Calculated properties

PBEsol predicts that orthorhombic Cs3RbOBr2 (space group Immm, #71) has a volume of 39.9 Å³ per atom.